First-principles data

We ran r2SCAN (VASP, relaxed, arrangements: 3) on boron diffusing via Si⁰–Si³⁺–O at the -1.2%-strained SiO₂/Si(110) interface with net charge +1 (model A, entry 34: Si–Si bond length 2.42 Å, Si–O–Si bond angle 143°) and found that its final-state energy relative to the initial state of the hop is 0.537 eV and its migration barrier is 1.66 eV.